Computed values

According to r²SCAN, orthorhombic DyAsTe in Pnma, no. 62 (remark: without LO-TO splitting) has a highest zone-center phonon frequency of 227 cm-1.